formula, system, functional, remark, result
amorphous SiO2 with 4.1 OH per nm², "reaction C5H13O3Si* + H* → C5H14O3Si at a full inhibitor layer of trimethoxy(propyl)silane (bound by Si(nPr)(OMe)3 + H* → SiC5H13O2* + CH4O; 2.8 per nm²), 1.45 nm² cell", transition-state theory on optB88-vdW//r2SCAN+rVV10, r2SCAN+rVV10 missed its lab check on layers' densities and losses; a higher saddle may lie on the way; one patch of a glass that a learned potential made; the loss may only thin the layer; the slab has a lower form; with estimated vibrations, "log₁₀ of the net reaction rate per surface site (s⁻¹) at 150 °C, side reactions ignored -28.0; log₁₀ of the net reaction rate per surface site (s⁻¹) at 250 °C, side reactions ignored -20.2; log₁₀ of the net reaction rate per surface site (s⁻¹) at 350 °C, side reactions ignored -15.0; log₁₀ of the net reaction rate per surface site (s⁻¹) at 450 °C, side reactions ignored -11.2"
O vacancy in a sandwich of amorphous Al₂O₃ between TiN(001) electrodes, "within the amorphous Al₂O₃ layer, d = 7.1 Å from the electrode's outermost plane, interface 1, 3 Al neighbours, 8.6×10¹³ cm^-2", DFT-HSE06, one site in one model; another charge is nearly as low, charge state at the electrode Fermi level 0.00 e; defect-induced gain in Bader electrons of the electrode -0.08; d_min(Al–Al) across the vacancy 3.16 Å
ordinary Zn–O bond in the vicinity of the interface of amorphous HfO₂ on amorphous InGaZnO₄, "0.4 Å into the amorphous HfO2 from interface 1, total charge 0, reaction: Zn-O + H2O → Zn-OH + H-O", r2SCAN + transition-state theory with a kT/h prefactor, one path at one site in one model; not checked against measurements, "common logarithm of the forward rate coefficient in s⁻¹, with zero-point correction, at 125 °C -2.8; common logarithm of the forward rate coefficient in s⁻¹, with zero-point correction, at 400 °C 3.9; common logarithm of the zero-point-corrected back-reaction rate in s⁻¹ at 125 °C -4.8; common logarithm of the zero-point-corrected back-reaction rate in s⁻¹ at 400 °C 2.7"
gaseous Mo(acac)3, acac: acetylacetonate, PBE0-D3(BJ), -, μ_D 0.03 D; E_HOMO -4.91 eV; calculated HOMO–LUMO energy gap 3.22 eV; zero-point vibrational energy (ZPVE) 890.7 kJ mol⁻¹; molar entropy in the standard state at 298 K 716 J/(mol K)